Simulation summary

r²SCAN predicts that Zr32C4O12Cl (Cm) (no spin) has a density ρ of 6.65 g cm⁻³, an atomization energy per atom of 6.67 eV/atom and a DOS at the Fermi level of 0.399 per eV per atom. a fit to the RPA's screening (on r2SCAN's bands) predicts that spinel GeMg₂O₄ has an inverse range of the dielectric screening of 1.46 Å⁻¹.